Compound & Symmetry & Method & Remark & Highest optical phonon frequency at Γ [cm-1] \\
\hline
SrGeCl & R-3m & GGA-PBEsol & without LO-TO splitting & 217 \\